formula; symmetry; case; theory; remark; result
Zr5Hf4Mg; P4/mmm; -; hybrid DFT (HSE06); -; computed VBM–CBM gap 0.00 eV
TaRb3S2Se2; Fmm2; -; DFT (LDA); -; ΔEf -1.33 eV/atom
(010) Pt5Rh6Ta surface; Cmmm; film thickness 17.4 Å; MACE-MPA-0 (machine-learned potential); -; γ_surf 1.97 J/m2
IrRhSrGe2; I-4m2; neutral Ge vacancy, 25-site supercell, all Δμ = 0 relative to the elemental phases; rev-vdW-DF2; doubtful: it includes the strain energy of another functional's geometry; formation enthalpy 2.99 eV